We ran PBEsol on a sheet of SnPbSe2 (remark: doubtful: it includes the strain energy of another functional's geometry) and found that its formation energy per atom is -0.38 eV/atom.
When AgCu3O2 (space group R-3m) is calculated with PBEsol (remark: doubtful), the formation energy per atom is -0.30 eV/atom.
We ran r2SCAN on F8SbTa (space group P2/m) (remark: doubtful: it includes the strain energy of another functional's geometry) and found that its formation energy per atom is -2.89 eV/atom.
We ran PET-OMat-S (machine-learned potential) on Co3CrSi4 (space group R3) and found that its formation energy per atom is -0.47 eV/atom.
When Hf2O8TiZr (space group Cmmm) is calculated with r²SCAN+rVV10 (remark: doubtful: it includes the strain energy of another functional's geometry), the formation energy per atom is -3.76 eV/atom.
We ran r2SCAN on As3GaIn2 (space group P3m1) and found that its formation energy per atom is -0.39 eV/atom.
When Ru3Cu2 (space group P-3m1) is calculated with PBE, the formation energy per atom is 0.80 eV/atom.
When In5SbAs4 (space group R3m) is calculated with MACE-MPA-0 (machine-learned potential), the formation energy per atom is -0.21 eV/atom.
We ran PBE on FeNiCu3Al5 (space group Cm) and found that its formation energy per atom is -0.22 eV/atom.
When Mo2ReS8W (space group Pmm2) is calculated with MACE-MPA-0 (machine-learned potential) (remark: doubtful: it includes the strain energy of another functional's geometry), the formation energy per atom is -0.73 eV/atom.
We ran r2SCAN on Cd4Hg2SSe5 (space group P3m1) and found that its formation energy per atom is -0.57 eV/atom.
When Ba2IN (space group R-3m) is calculated with LDA (remark: doubtful: it includes the strain energy of another functional's geometry), the formation energy per atom is -1.35 eV/atom.
When hexagonal β-CCuNS is calculated with PET-MAD-S 1.6 (machine-learned potential), the formation energy per atom is 0.09 eV/atom.
When CdO6Y2Zr (space group P21/c) is calculated with PBEsol (remark: doubtful: it includes the strain energy of another functional's geometry), the formation energy per atom is -3.02 eV/atom.
We ran PET-OMat-S (machine-learned potential) on As2Ga2Zn (space group Cmmm) and found that its formation energy per atom is 0.11 eV/atom.
When AlAsGaN (space group P3m1) is calculated with PBEsol, the formation energy per atom is -0.38 eV/atom.
When I6NaPb2Rb (space group P4/mmm) is calculated with r²SCAN+rVV10 (remark: doubtful: it includes the strain energy of another functional's geometry), the formation energy per atom is -1.13 eV/atom.
When Mo3Si8Zr (space group C222) is calculated with LDA (remark: doubtful: it includes the strain energy of another functional's geometry), the formation energy per atom is -0.50 eV/atom.
We ran PBEsol on AuGa8Sb (space group C222) (remark: doubtful: it includes the strain energy of another functional's geometry) and found that its formation energy per atom is -0.04 eV/atom.
We ran PBE+U on F11TmV2 (space group I4/mcm) and found that its formation energy per atom is -3.39 eV/atom.
We ran PW91 on a two-dimensional crystal of MoS6TiZr and found that its formation energy per atom is -1.18 eV/atom.
When EuPd2Ge2 (space group P4/nmm) is calculated with PBE, the formation energy per atom is -0.74 eV/atom.
We ran vdW-DF-C09 on Cl2NbP2Sc (space group Pm) and found that its formation energy per atom is -1.23 eV/atom.
When MoN2Ti (space group P63/mmc) is calculated with PBEsol, the formation energy per atom is -1.14 eV/atom.